Simulation summary

According to DFT-PBEsol, BaSr₂In₃Sn₃H₃ [R3] (remark: doubtful) has a static permittivity of 26.0. At the PET-OMat-S (machine-learned potential) level, CdB2O4 [Cccm] (+1.6% uniaxial strain along [100]) shows a volume of 9.9 Å³/atom. According to DFT-PBEsol, GeS₂ [Pna2₁] has a static permittivity of 9.6. According to DFT (LDA), Fe₂AlSi [P4/mmm] has a volume of 10.5 Å³/atom. According to MS2, LaSc₃S₄ [Pm3̄m] ((001)-plane biaxial strain: -0.75%) has a density of states within about 0.2 eV of the Fermi level of 0.552 states/eV per atom. At the DFT-r2SCAN level, Ca₂PtAuP₂ [P6̄m2] ((001)-plane biaxial strain: +3%) shows a density of states within about 0.2 eV of the Fermi level of 0.225 states/eV per atom, an energy relative to the unstrained cell of 13.36 meV/atom and a mean in-plane stress, positive in tension of 3.493 GPa. At the HSE03 level, In2Ga2N3As [Pmm2] (+3.6% biaxial strain in the (010) plane) shows a calculated band gap of 0.00 eV. At the DFT-r2SCAN level, YRuIr [Imma] ((001)-plane biaxial strain: -3%) shows a longest distance from Ir to its first shell of neighbours of 2.691 Å and a strain normal to the (001) plane of 4.229 %. According to vdW-DF3-opt2, ordered Sr₀.₅Ca₀.₅Br [R3̄m] has a lowest optical phonon at the zone centre (negative if imaginary) of 32.70 cm⁻¹. At the DD-RSH-CAM level, Ba₄ZnCuO₆ [C2/m] shows a largest spin moment on one atom of 0.841 μB. At the DFT-r2SCAN level, SrRh₂SiAs [I4mm] shows a density of states within about 0.2 eV of the Fermi level of 0.509 states/eV per atom, a Drude plasma energy (mean over directions) of 3.427 eV, a Drude plasma energy (in the basal plane) of 3.304 eV, a Drude plasma energy (along c) of 3.661 eV, a resistivity times mean free path, ρλ (mean over directions) of 17.93 10⁻¹⁶ Ω m² and a resistivity times mean free path, ρλ (in the basal plane) of 17.40 10⁻¹⁶ Ω m². At the rVV10 level, CuSiSO₂ [Pmc2₁] (external pressure of 4 GPa) shows a lowest optical phonon at the zone centre (negative if imaginary) of 71.77 cm⁻¹.